* In3GaN3As (P3m1): DFT-PBEsol wavenumber of the lowest-lying optical phonon at the Brillouin zone centre (negative if imaginary) 26.52 cm⁻¹
* CdHgZnTe3 (P3m1): DFT-PBE wavenumber of the lowest-lying optical phonon at the Brillouin zone centre (negative if imaginary) 23.41 cm⁻¹